Computed values

Calculations on PbIrZr (space group P6̄2m) with r²SCAN yield a density ρ of 13.52 g/cm^3, an average nearest-neighbor distance of 2.816 angstrom, a length of lattice vector a of 7.462 angstrom, a unit-cell edge length c of 3.751 angstrom and an avg. NN distance at the Pb site (4 neighbors) of 2.753 angstrom.